{"formula": "I4/mmm Ba2SnO4(001) on C2/c V2Se9(110)", "xc": "r²SCAN+rVV10", "work of interfacial separation [J/m²]": 0.31, "closest atomic contact across the interface [Å]": 2.89, "potential step due to the interface dipole [eV]": -1.45}
{"formula": "CuBr(110) (F-43m)/Si3Ge(112) (P-4m2) [diamond structure (110)]", "xc": "r²SCAN+rVV10", "work of separation (WoS) [J/m²]": 1.25, "minimum atom–atom separation across the interface [Å]": 2.20, "interface dipole barrier [eV]": -0.28}
{"formula": "Sb(01-15) (R-3m)/MnPt(110) (P4/mmm)", "xc": "r²SCAN+rVV10", "work of interfacial separation [J/m²]": 1.86, "closest atomic contact across the interface [Å]": 2.63, "work function difference (Sb minus MnPt) [eV]": -0.39}
{"formula": "Pm-3m YMg(100) on P43212 SiO2(101)", "xc": "r²SCAN+rVV10", "remark": "this method failed a lab check: work of separation", "work of interfacial separation [J/m²]": 2.37}
{"formula": "Nb(110) on Zr-ended Zr2SnC(0001) (211 MAX structure)", "xc": "r²SCAN+rVV10", "work of separation (WoS) [J/m²]": 3.84, "interfacial work of adhesion (bounded above by 2γ of the metal) [J/m²]": 3.84, "contact angle (CA) [deg]": 57, "interface distance d_int [Å]": 2.64}
{"formula": "Pnma GeS(001) on R-3c GaF3(01-12)", "xc": "r²SCAN+rVV10", "work of interfacial separation [J/m²]": 0.30, "closest atomic contact across the interface [Å]": 2.45, "potential step due to the interface dipole [eV]": -1.62}
{"formula": "F-43m GaP(110) on F-43m BeS(110)", "xc": "r²SCAN+rVV10", "work of interfacial separation [J/m²]": 0.30, "closest atomic contact across the interface [Å]": 2.19, "potential step due to the interface dipole [eV]": 0.17}
{"formula": "LiTl(100) (Pm-3m)/CdGeAs2(110) (I-42d)", "xc": "r²SCAN+rVV10", "remark": "this method failed a lab check: work of separation", "work of interfacial separation [J/m²]": 1.27}
{"formula": "InGaP2(100) (P-4m2) [zincblende (110)]/ZnGeAs2(110) (I-42d)", "xc": "r²SCAN+rVV10", "work of separation (WoS) [J/m²]": 1.79, "minimum atom–atom separation across the interface [Å]": 2.32, "interface dipole barrier [eV]": 0.12}
{"formula": "BaSnO3(100) (Pm-3m)/Ba3V2O8(0001) (R-3m)", "xc": "r²SCAN+rVV10", "work of interfacial separation [J/m²]": 0.91, "closest atomic contact across the interface [Å]": 2.11, "potential step due to the interface dipole [eV]": 2.38}
{"formula": "W(110) (Im-3m)/Si2N2O(110) (Cmc2_1)", "xc": "r²SCAN+rVV10", "remark": "this method failed a lab check: work of separation", "work of interfacial separation [J/m²]": 2.41}
{"formula": "MoN(10-10) (P6_3mc)/VIr3(110) (Pm-3m)", "xc": "r²SCAN+rVV10", "work of interfacial separation [J/m²]": 4.76, "closest atomic contact across the interface [Å]": 1.84, "work function difference (MoN minus VIr3) [eV]": 0.51}
{"formula": "SrHg(110) (Pm-3m)/Ca3PN(110) (Pm-3m)", "xc": "r²SCAN+rVV10", "remark": "this method failed a lab check: work of separation", "work of interfacial separation [J/m²]": 0.91}
{"formula": "Al(001) in contact with Ti-terminated Ti5Si3(0001)", "xc": "r²SCAN+rVV10", "remark": "this method failed its lab check", "work of separation (WoS) [J/m²]": 3.10, "interfacial work of adhesion (bounded above by 2γ of the metal) [J/m²]": 2.39, "contact angle (CA) [deg]": 0}
{"formula": "Ta(110) in contact with HfSi(111)", "xc": "r²SCAN+rVV10", "remark": "this method failed its lab check", "work of separation (WoS) [J/m²]": 3.88, "interfacial work of adhesion (bounded above by 2γ of the metal) [J/m²]": 3.88, "contact angle (CA) [deg]": 69}
{"formula": "NiAl(110) in contact with NbSi2(0001)", "xc": "r²SCAN+rVV10", "work of separation (WoS) [J/m²]": 3.62, "interfacial work of adhesion (bounded above by 2γ of the metal) [J/m²]": 3.62, "contact angle (CA) [deg]": 36, "interface distance d_int [Å]": 2.09}
{"formula": "HfN(100) (Fm-3m)/SrSn(111) (Cmcm)", "xc": "r²SCAN+rVV10", "work of interfacial separation [J/m²]": 1.09, "closest atomic contact across the interface [Å]": 2.81, "work function difference (HfN minus SrSn) [eV]": -1.22}
{"formula": "Ca(100) (Fm-3m)/VN(100) (Fm-3m)", "xc": "r²SCAN+rVV10", "work of interfacial separation [J/m²]": 1.46, "closest atomic contact across the interface [Å]": 2.37, "work function difference (Ca minus VN) [eV]": -0.93}
{"formula": "MgB2(10-11) (P6/mmm)/MoP(10-11) (P-6m2)", "xc": "r²SCAN+rVV10", "work of interfacial separation [J/m²]": 2.91, "closest atomic contact across the interface [Å]": 2.14, "work function difference (MgB2 minus MoP) [eV]": -0.78}
{"formula": "Au(110) (Fm-3m)/W5Si3(110) (I4/mcm)", "xc": "r²SCAN+rVV10", "work of interfacial separation [J/m²]": 3.18, "closest atomic contact across the interface [Å]": 2.48, "work function difference (Au minus W5Si3) [eV]": 0.37}
{"formula": "Ga2O3(10-11) (R-3c)/SrS(100) (Fm-3m)", "xc": "r²SCAN+rVV10", "work of interfacial separation [J/m²]": 1.32, "closest atomic contact across the interface [Å]": 2.32, "potential step due to the interface dipole [eV]": 2.14}
{"formula": "PrMg2(100) (Fd-3m)/Zn2SnO4(001) (Imma) [spinel (100)]", "xc": "r²SCAN+rVV10", "remark": "this method failed a lab check: work of separation", "work of interfacial separation [J/m²]": 3.40}
{"formula": "TiAlN2(001) (P4/mmm) [rock salt (100)]/Au2O3(010) (Fdd2)", "xc": "r²SCAN+rVV10", "remark": "this method failed a lab check: work of separation", "work of interfacial separation [J/m²]": 6.17}
{"formula": "Pd3Te2(010) (Cmcm)/CaGeN2(001) (I-42d)", "xc": "r²SCAN+rVV10", "remark": "this method failed a lab check: work of separation", "work of interfacial separation [J/m²]": 1.70}